Calculated properties

(010) facet of YF3, reaction Y(NMe2)2* + F* + HNMe2(g) → Y(NMe2)3* + HF(g) at a top Y atom (originally bonded to 8 F), cell area 1.66 nm² / RPBE//r2SCAN+rVV10 (remark: not checked against measurements; a state may be metastable) / reaction energy of the ligand's uptake: 3.83 eV
(111) facet of CaF2, reaction Ca(acac)* + F* + Hacac(g) → Ca(acac)2* + HF(g) at a top Ca atom (originally bonded to 7 F), cell area 1.52 nm² / r2SCAN+rVV10 (remark: not checked against measurements; crowded by its periodic images) / reaction energy of the ligand's uptake: 0.36 eV
(100) facet of HfF4, reaction Hf(HCOO)3* + F* + HCOOH(g) → Hf(HCOO)4* + HF(g) at a top Hf atom (originally bonded to 6 F), cell area 1.52 nm² / ωB97M-V//r2SCAN+rVV10 (remark: not checked against measurements; a state may be metastable) / reaction energy of the ligand's uptake: 0.57 eV
surface site with coordination number 5 on α-AlF3(01-12), reaction Al* + F* + Sn(acac)2(g) → Al(acac)* + SnF(acac)(g) at a top Al atom (originally bonded to 5 F), cell area 1.92 nm² / r2SCAN+rVV10 (remark: not checked against measurements) / reaction energy of the ligand's uptake: -1.46 eV
(001) facet of SnF4, reaction Sn(NMe2)* + F* + Ga(NMe2)3(g) → Sn(NMe2)2* + GaF(NMe2)2(g) at a top Sn atom (originally bonded to 6 F), cell area 1.65 nm² / r2SCAN+rVV10 (remark: not checked against measurements; a state may be metastable) / reaction energy of the ligand's uptake: -0.27 eV
fluorinated α-Al2O3(0001), θ(F) = 10.2 nm⁻², reaction Al(hfac)* + F* + Hhfac(g) → Al(hfac)2* + HF(g) at a top Al atom (originally bonded to 3 F and 3 O), 1.37 nm² cell of a rebuilt version of the surface / ωB97M-V//r2SCAN+rVV10 (remark: not checked against measurements; a state may be metastable; the starting site has a lower form; the surface has many rebuilt forms, and lower ones may exist) / reaction energy of the ligand's uptake: -0.10 eV
adsorbate-free hexagonal La2O3(0001) surface, reaction La(hfac)2* + Hhfac(g) → La(hfac)3* + H* (on O) at a top La atom (originally bonded to 6 O), cell area 1.20 nm² / RPBE//r2SCAN+rVV10 (remark: not checked against measurements; a state may be metastable; crowded by its periodic images) / reaction energy of the ligand's uptake: 0.13 eV
pristine monoclinic HfO2(-111), reaction Hf* + iPrOH(g) → Hf(OiPr)* + H* (on O) at a top Hf atom (originally bonded to 6 O), cell area 1.31 nm² / RPBE//r2SCAN+rVV10 (remark: not checked against measurements) / reaction energy of the ligand's uptake: -0.48 eV
fluorinated β-Ga2O3(010), with 11.6 F per nm², reaction Ga* + F* + CH3OH(g) → Ga(OCH3)* + HF(g) at a top Ga atom (originally bonded to 3 F and 2 O), 1.37 nm² cell / RPBE//r2SCAN+rVV10 (remark: not checked against measurements; the surface is metastable, as it has a lower form) / reaction energy of the ligand's uptake: 0.04 eV
amorphous HfF4, reaction Hf(CH3)* + F* + CH4(g) → Hf(CH3)2* + HF(g) at a top Hf atom (originally bonded to 6 F), 1.39 nm² cell / rev-vdW-DF2//r2SCAN+rVV10 (remark: not checked against measurements; one site of one small amorphous model) / reaction energy of the ligand's uptake: 2.33 eV
fluorinated ZnO(10-10) in the wurtzite structure, 11.9×10¹⁴ F/cm², reaction Zn* + F* + Hhfac(g) → Zn(hfac)* + HF(g) at a top Zn atom (originally bonded to 4 F and 1 O), cell area 1.34 nm² / ωB97M-V//r2SCAN+rVV10 (remark: not checked against measurements; the surface is metastable, as it has a lower form) / reaction energy of the ligand's uptake: -0.36 eV
fluorine-terminated m-HfO2(-111) with a F surface density of 18.3 nm⁻², reaction Hf(HCOO)2* + F* + HCOOH(g) → Hf(HCOO)3* + HF(g) at a top Hf atom (originally bonded to already come out onto the surface, 6.3 Å from its site, and has 6 F), 1.31 nm² cell of a rebuilt version of the surface / r2SCAN+rVV10 (remark: not checked against measurements; the surface has many rebuilt forms, and lower ones may exist; the surface is metastable, as it has a lower form) / reaction energy of the ligand's uptake: -0.05 eV
GaN(0001), with three F for every four top Ga atoms, reaction Ga(CH3)* + F* + CH4(g) → Ga(CH3)2* + HF(g) at a top Ga atom (originally bonded to 3 N and 3 F), cell area 1.40 nm² / ωB97M-V//r2SCAN+rVV10 (remark: not checked against measurements; a state may be metastable; the polar slab has an unscreened field) / reaction energy of the ligand's uptake: 3.47 eV
(01-12) facet of InF3, reaction In* + F* + Zn(C2H5)2(g) → In(C2H5)* + ZnF(C2H5)(g) at a top In atom (originally bonded to 6 F), cell area 1.17 nm² / HSE06-D3(BJ)//r2SCAN+rVV10 (remark: not checked against measurements; a state may be metastable) / reaction energy of the ligand's uptake: 0.17 eV
LaF3(0001), reaction La(Me2amd)* + F* + H(Me2amd)(g) → La(Me2amd)2* + HF(g) (Me2amd = N,N'-dimethylacetamidinate) at a top La atom (originally bonded to 9 F), 1.33 nm² cell / HSE06-D3(BJ)//r2SCAN+rVV10 (remark: not checked against measurements; a state may be metastable) / reaction energy of the ligand's uptake: 0.64 eV
beta-ZrF4 (-111), reaction Zr(CH3)* + F* + Al(CH3)3(g) → Zr(CH3)2* + AlF(CH3)2(g) at a top Zr atom (originally bonded to 6 F), cell area 1.80 nm² / rev-vdW-DF2//r2SCAN+rVV10 (remark: not checked against measurements) / reaction energy of the ligand's uptake: 0.73 eV
ScF3(100) at its fivefold site, reaction Sc(CH3)* + F* + Al(CH3)3(g) → Sc(CH3)2* + AlF(CH3)2(g) at a top Sc atom (originally bonded to 5 F), 1.62 nm² cell / rev-vdW-DF2//r2SCAN+rVV10 (remark: not checked against measurements; a state may be metastable) / reaction energy of the ligand's uptake: 1.14 eV
β-Si3N4(0001) with 6.0 F and 6.0 NH per nm², reaction Si* + F* + Sn(acac)2(g) → Si(acac)* + SnF(acac)(g) at a top Si atom (originally bonded to 3 N and 1 F), 1.50 nm² cell / RPBE//r2SCAN+rVV10 (remark: not checked against measurements) / reaction energy of the ligand's uptake: 0.82 eV
five-coordinate site of GaF3(01-12), reaction GaI2* + F* + SiI4(g) → GaI3* + SiFI3(g) at a top Ga atom (originally bonded to 5 F), cell area 2.01 nm² / r2SCAN+rVV10 (remark: not checked against measurements; a state may be metastable) / reaction energy of the ligand's uptake: 0.29 eV
(110) facet of MgF2, reaction Mg(HCOO)* + F* + HCOOH(g) → Mg(HCOO)2* + HF(g) at a top Mg atom (originally bonded to 5 F), cell area 1.58 nm² / r2SCAN+rVV10 (remark: not checked against measurements; a state may be metastable) / reaction energy of the ligand's uptake: 0.20 eV
Cr2O3 (01-12) surface, no adsorbates, reaction Cr* + CH3SH(g) → Cr(SCH3)* + H* (on O) at a top Cr atom (originally bonded to 5 O), cell area 1.32 nm² / rev-vdW-DF2//r2SCAN+rVV10 (remark: not checked against measurements) / reaction energy of the ligand's uptake: -1.30 eV
amorphous SiO2 with 1.4 free OH per nm², reaction Si* + H(Me2amd)(g) → Si(Me2amd)* + H* (on O) (Me2amd = N,N'-dimethylacetamidinate) at a top Si atom (originally bonded to 4 O), 1.45 nm² cell / RPBE//r2SCAN+rVV10 (remark: not checked against measurements; a state may be metastable; one patch of a glass that a learned potential made; the site is in a strained three-membered ring; the surface is metastable, as it has a lower form) / reaction energy of the ligand's uptake: 0.17 eV
(111) surface of iridium with one adatom, reaction IrCl2(PMe3)* + PMe3(g) → IrCl2(PMe3)2* at the added Ir atom (originally bonded to 3 Ir), cell area 1.59 nm² / RPBE//r2SCAN+rVV10 (remark: not checked against measurements; a state may be metastable) / reaction energy of the ligand's uptake: -0.87 eV
pristine monoclinic ZrO2(-111), reaction Zr* + HCOOH(g) → Zr(HCOO)* + H* (on O) at a top Zr atom (originally bonded to 6 O), cell area 1.33 nm² / r2SCAN+rVV10 (remark: not checked against measurements) / reaction energy of the ligand's uptake: -2.76 eV
(10-14) facet of CoCl2, reaction Co* + CH3CN(g) → Co(CH3CN)* at a top Co atom (originally bonded to 5 Cl), cell area 1.49 nm² / rev-vdW-DF2//r2SCAN+rVV10 (remark: not checked against measurements) / reaction energy of the ligand's uptake: -0.72 eV
Ru(0001) with an adatom, reaction RuCl2(PMe3)* + PMe3(g) → RuCl2(PMe3)2* at the added Ru atom (originally bonded to 3 Ru), 1.57 nm² cell / r2SCAN+rVV10 (remark: not checked against measurements; a state may be metastable; its electronic state is in doubt) / reaction energy of the ligand's uptake: -2.01 eV
pristine bixbyite In2O3(111) surface, reaction InCl3* + CH3CN(g) → InCl3(CH3CN)* at a top In atom (originally bonded to 5 O), cell area 1.78 nm² / r2SCAN+rVV10 (remark: not checked against measurements; a state may be metastable; the last uptake includes an O atom's return to its site) / reaction energy of the ligand's uptake: -0.61 eV